Compound; Space group; System; Method; Remark; Result
wurtzite BeO; P63mc; P on O's site, neutral, 1 unpaired electron, 1e20 defects/cm³; HSE06 (partly with r²SCAN force constants) + T-matrix and Boltzmann transport; "the same calculation in r2SCAN missed its lab check; leaves out scattering by the defect's spin or reorientation; the change in the bonds probably reaches beyond the atoms calculated; from a small supercell, whose images affect the defect strongly"; "mean phonon-defect scattering rate (3 THz) 5.0 ns⁻¹; mean phonon-defect scattering rate (4 THz) 25 ns⁻¹; mean phonon-defect scattering rate (6 THz) 180 ns⁻¹; mean phonon-defect scattering rate (8 THz) 260 ns⁻¹; mean phonon-defect scattering rate (12 THz) 140 ns⁻¹; mean phonon-defect scattering rate (16 THz) 140 ns⁻¹"
isolated slab with 6 metal-atom layers built from bulk P21/c ZrO₂ in the (001) orientation; -; +1.5% in-plane biaxial strain, unpassivated; r²SCAN+rVV10; this method missed its lab check; "change from the bulk in the spacing between cation layers 1 and 2 (counted from the surface, mean of both faces) 2.1 %; change from the bulk in the spacing between cation layers 2 and 3 (counted from the surface, mean of both faces) 1.5 %; change from the bulk in the spacing between cation layers 3 and 4 (counted from the surface, mean of both faces) 1.3 %"
the gas-phase reaction BHF2 → BF2 + H; -; -; a collision-limit estimate on PBE0-D3(BJ) with Lindemann falloff; not checked against measurements; log10 of an upper bound on the rate constant in s⁻¹ (300 °C, in 100 Pa of N2) -27.3
h-BN-like GaN with 4.17% Y substitution on the cation sublattice, layers constrained to be planar; -; zero external stress, random alloy modelled by one Ga₄₆Y₂N₄₈ SQS; DFT-LDA; not checked against measurements; "lattice constant a 3.310 Å; lattice constant c 4.666 Å"
SiF₂* → SiF* + F* on Ni/Si-terminated NiSi(111); -; -; RPBE//rev-vdW-DF2; not checked against measurements; reaction energy (each species adsorbed separately) -0.59 eV
anatase TiO₂/ZrO₂ (001) superlattice; -; 1/1 cation-layer sequence, zero stress, sp. gr. C2; DFT (PBEsol); not checked against measurements; "lowest zone-center optical phonon (12-atom cell, no LO-TO splitting) 88 cm-1; highest zone-center optical phonon (12-atom cell, no LO-TO splitting) 819 cm-1"
gas-phase dissociation GeH2Ph⁻ → GeH2 + Ph⁻; -; -; ωB97M-V//ωB97X-D3(BJ); not checked against measurements; dissociation energy at 0 K 3.20 eV
reaction (Cp)* → CHCHCHCHCH* on Si-terminated PtSi(011) (axes b < a < c); -; -; RPBE//rev-vdW-DF2; -; activation barrier from the adsorbed reactant 1.69 eV
amorphous InGaZnO₄ with one O atom replaced by F; -; charge +1, as a fluoride ion, with F bonded to Ga at 1.87 Å, Zn at 2.20 Å, In at 2.26 Å; r2SCAN meta-GGA; a learned potential made the glass; "highest harmonic wavenumber of the defect's atoms, with the host held 485 cm-1; Bader charge of that F -0.80 e"
monoclinic HfO2; P21/c; La on Hf's site next to interstitial H, charge +1, spin 1/2, about C1 symmetry, nucleus: Hf with 7 O at 2.02 to 2.28 Å, 3.91 Å from the atom with the most spin; PBEsol on HSE06 geometries; -; net spin on the atom (in its Voronoi cell) 0.006 electrons
W(110) (clean surface); -; "reaction HfCp(NMe2)3 → C11H22HfN3* + H* (by C-H scission; HfCp(NMe2)3 = (cyclopentadienyl)tris(dimethylamido)hafnium) at a full inhibitor layer of 1,2,4-triazole (bound by triazole → C2H3N3*; 2.7 per nm²), less one molecule per cell,, slab cell with a surface area of 1.48 nm²"; r²SCAN+rVV10; -; "reacting C-H distance at the transition state 1.58 Å; reacting H-W distance at the transition state 1.81 Å; reacting C-W distance at the transition state 2.30 Å"
CoSi; P2₁3; suspended (100)-oriented film, 1.1 nm in thickness,, 20-atomic-layer slab, both surfaces Co/Si-terminated and cut 0.87 Å above the next Co/Si layer, ordered H adlayer on the top surface at 5.2 atoms/nm²; PBEsol on rescaled r²SCAN geometries; functionals differ widely on its moments; density of states at the Fermi level (per atom of the conductor) 0.688 states/(eV atom)
SnO₂ (rutile, P4₂/mnm, clean (110) surface); -; reaction Sn(acac)3* + Hacac(g) → Sn(acac)4* + H* (on O) at a top Sn atom (originally bonded to 5 O), A = 1.29 nm² per surface cell; HSE06-D3(BJ)//r²SCAN+rVV10; "not checked against measurements; a state may be metastable; crowded by its periodic images; sensitive to the slab's thickness"; reaction energy of the ligand's uptake -1.48 eV
solid Hf(C5H4SiMe3)(C7H7) (C5H4SiMe3 has SMILES C[Si](C)(C)c1cc[cH-]c1, C7H7 has SMILES C1=CC=C[CH-]C=C1); -; P21/c molecular solid, 4 f.u. in each primitive cell, hypothetical packing borrowed from the analogous zirconium compound; rev-vdW-DF2; -; "mean Hf-C bond length 2.376 Å; shortest intermolecular C-H contact 2.58 Å; shortest intermolecular H-H contact 2.21 Å; shortest intermolecular C-C contact 3.48 Å"
alpha-Al2O3; R-3c; N on O's site next to a vacancy of O, charge +1, C1 symmetry; RPBE at r²SCAN's lattice; -; mean distance from N to 3 Al neighbours (for the defect's N) 1.857 Å
zinc-blende GaAs; F4̄3m; interstitial Ar, using elemental reference phases for the atomic chemical potentials; HSE06 hybrid DFT; "a lower state may be missing; not checked against measurements"; "formation energy with Fermi level in mid gap 4.92 eV; most stable charge with Fermi level in mid gap 0.00 e; formation energy with Fermi level at valence band top (charge 0) 4.92 eV"
third transition state in the aqueous cleavage of the Si-O bond of Si(OSiH3)3-OH (a cluster model of SiO2) by HF with HCl; -; "3 further explicit waters, etchant at 1 mol/L, its parts already together, associative path; at this point: H transfer"; B3LYP-D4/C-PCM; -; "Si-O distance (bond to the leaving group) 1.691 Å; magnitude of the imaginary frequency 418 cm-1"
gas-phase dissociative ionization e⁻ + HNsBu2 → CH3CH2CH(CH3)NHC(CH3)CH2CH3 + H⁺ + 2 e⁻; -; parent molecule: di-sec-butylamine; ωB97M-V//ωB97X-D3(BJ); -; thermochemical threshold energy at 0 K 17.25 eV
the reaction SiClI2* → SiClI* + I* on Si-terminated NiSi2(111); -; -; harmonic transition-state theory on RPBE//rev-vdW-DF2; -; "log10 of the forward rate constant in s⁻¹ (200 °C) 7.0; log10 of the forward rate constant in s⁻¹ (300 °C) 8.0; log10 of the forward rate constant in s⁻¹ (400 °C) 8.7; log10 of the backward rate constant in s⁻¹ (300 °C, per site at unit coverages) 6.3"
clean Si(100)-p(2×2) surface with asymmetric dimers; -; "Si atom (in C4H13N2Si; bonded to H and 2 N, and to Si of the surface) of reacted SiH(NMe2)3 (split into C4H13N2Si (on Si) and C2H6N (on Si)), adsorbed at an areal density of 0.85/nm²"; r²SCAN+rVV10; other products may be lower; "bond length Si-H 1.48 Å; shortest bond length Si-N 1.70 Å; longest bond length Si-N 1.95 Å; bond length Si-Si (to the surface) 2.36 Å; height above the adsorbate-free surface's top heavy atom 1.7 Å"
elementary step *EtCp → *cyclo[C(CHCH₃)CHCHCHCH] + *H over Ir(111); -; -; rev-vdW-DF2; not checked against measurements; reaction energy (each species adsorbed separately) -0.56 eV
polar orthorhombic (Pca21) Hf₀.₅Zr₀.₅O₂ with La on 12.5% of the cation sites and Ta on 12.5% of the cation sites; -; cell relaxed to zero stress, single Hf₁₂Zr₁₂La₄Ta₄O₆₄ SQS, all units switched together via the tetragonal structure; DFT-LDA; "the same calculation in r2SCAN+rVV10 missed its lab check; the polar phase is strongly distorted; real films switch at far lower fields"; "intrinsic coercive field from the path's steepest slope (forward) 6.5 MV/cm; intrinsic coercive field from the path's steepest slope (backward) 7.9 MV/cm"
diffusion of the Si vacancy along the coincidence interface of tetragonal MoSi2(110) with N-terminated TiN(111); -; matched at 4:9 surface cells, rotated by 0.1°, TiN strained by 0.9% and 0.6%; DFT (PBEsol); "the same calculation in r2SCAN missed its lab check; an idealized interface"; "migration barrier (along [-111]) 0.92 eV; migration barrier (in the plane, perpendicular to [-111]) 0.92 eV; migration barrier in the easiest direction minus the bulk's 0.34 eV; migration barrier in the easiest direction minus the bulk's, plus the segregation energy -0.96 eV"
gaseous AsOI2; -; name: diiodooxoarsenic; binary-encounter-Bethe (BEB) theory on Hartree-Fock orbitals with an ωB97M-V threshold; not checked against measurements; "total electron-impact ionization cross section at 10 eV 0.0737 Å²; total electron-impact ionization cross section at 12 eV 1.07 Å²; total electron-impact ionization cross section at 15 eV 3.57 Å²; total electron-impact ionization cross section at 20 eV 7.09 Å²; total electron-impact ionization cross section at 30 eV 11.3 Å²; total electron-impact ionization cross section at 50 eV 14.0 Å²"